{"compound": "an extra Li atom in amorphous SiO2 of ordinary density, built by bond switching", "system": "Fermi level at mid-gap", "method": "PBEsol on r2SCAN geometries", "remark": "not checked against measurements; the glass is a bond-switching model", "ground-state charge state [e]": 1}
{"compound": "Ge interstitial in a-Si3N4", "system": "midgap Fermi level", "method": "r2SCAN+rVV10 on r2SCAN geometries", "remark": "not checked against measurements; a learned potential made the glass; no lower charge was tried; the guest binds to a flaw of the glass in some cells", "ground-state charge state [e]": 0.00}
{"compound": "Na interstitial in a-AlN", "system": "midgap Fermi level", "method": "HSE06 on r2SCAN geometries", "remark": "not checked against measurements; a learned potential made the glass", "ground-state charge state [e]": 1}
{"compound": "Al interstitial in a-TiSi2O6", "system": "midgap Fermi level", "method": "r2SCAN", "remark": "not checked against measurements; a learned potential made the glass; the cell was lower at charge +2, which isn't counted", "ground-state charge state [e]": 3}
{"compound": "GaN", "space_group": "P63mc", "system": "Na on Ga's site at the threading mixed (a+c) dislocation, Burgers vector 1/3⟨11-23⟩, line along [0001], glide plane (1-100), lowest core structure found, one defect per 10.4 Å of line", "method": "HSE06 on r2SCAN geometries", "remark": "not checked against measurements", "ground-state charge of the core-segregated defect with E_F at the middle of the band gap [e]": 0.00, "lowest-formation-energy charge state in the bulk crystal, E_F at midgap [e]": -2, "charge transition level ε(+1/0) at the dislocation core, relative to the bulk VBM [eV]": 1.38, "charge transition level ε(0/-1) at the dislocation core, relative to the bulk VBM [eV]": 1.93, "charge transition level ε(-1/-2) at the dislocation core, relative to the bulk VBM [eV]": 1.94, "ε(+1/0) − E_VBM in the bulk [eV]": 0.51}
{"compound": "interstitial Ru atom in organosilicate glass (SiCOH) with CH3:Si = 1:1", "system": "midgap Fermi level", "method": "HSE06 on r2SCAN geometries", "remark": "not checked against measurements; the glass is a bond-switching model; a higher charge may be more stable", "ground-state charge state [e]": 0.00}
{"compound": "cubic gallium arsenide (GaAs)", "space_group": "F-43m", "system": "N_As at the As core of the Lomer edge dislocation, Burgers vector 1/2⟨110⟩, line along ⟨110⟩, glide plane (001), core structure: 5/7 ring, one defect per 16.0 Å of line", "method": "HSE06 on r2SCAN geometries", "remark": "not checked against measurements; the crystal between the cell's cores is strongly sheared", "thermodynamically stable defect charge state at the core, E_F at 47% of the band gap above the VBM [e]": 0.00, "ground-state charge of the defect in bulk material away from the dislocation, Fermi level 47% of the gap above the valence band edge [e]": 0.00}
{"compound": "extra Cd atom in organosilicate glass (SiCOH) with CH2 as a quarter of its bridges", "system": "midgap Fermi level", "method": "HSE06 on r2SCAN geometries", "remark": "not checked against measurements; the glass is a bond-switching model; no lower charge was tried", "ground-state charge state [e]": 0.00}